DFT results

| formula | symmetry | system | theory | remark | result |
|---|---|---|---|---|---|
| Mn4Co2SnSi | P-4m2 | - | PBEsol | doubtful: the average over energy may be far from the value at the Fermi level itself, and can even change the other way | spin polarisation of the electronic states near the Fermi level 48.27 % |
| tetragonal Sr2FeO3Br | P4/nmm | - | rev-vdW-DF2 | doubtful: differences from other cells or methods may come from unequal k-meshes, smearings or other settings | spin polarisation of the electronic states near the Fermi level -73.76 % |
| tetragonal BaFeRhAs2 | I-4m2 | Rh_As[0], 25-site supercell | MS-B86bl | - | spin polarisation of the electronic states near the Fermi level 1.57 %; max. atomic spin moment m_s 2.734 μB |
| trigonal Ni2In3 | P-3m1 | Mn_In (11-fold site), on 1 of 18 sublattice sites | HISS | - | spin polarisation of the electronic states near the Fermi level -0.68 %; net μ_spin per cell 4.604 μB; max. atomic spin moment m_s 4.504 μB |
| orthorhombic Ni4Pd3Al | Fmmm | - | HSEsol | - | spin polarisation of the electronic states near the Fermi level -31.32 %; max. atomic spin moment m_s 0.816 μB |
| Gd3CI3 | P21/m | Zr substituting for Gd (3-fold site), 1 in 12 | r²SCAN | - | spin polarisation of the electronic states near the Fermi level -11.84 %; net μ_spin per cell 79.25 μB; max. atomic spin moment m_s 6.887 μB |
| tetragonal RhNi4Cu4 | I4/mmm | (001) slab, 7.0 Å thin film | WC | doubtful | spin polarisation of the electronic states near the Fermi level -31.58 % |
| orthorhombic La3Cu2Sn2 | Immm | (100) slab, 6.6 Å thin film | r²SCAN | doubtful | spin polarisation of the electronic states near the Fermi level 29.49 % |